Computed values

Sc<sub>4</sub>NCl<sub>5</sub> (C2/m, monoclinic)
functional: DFT-r2SCAN
energy of the first peak relative to the first inflection point: 0.5 eV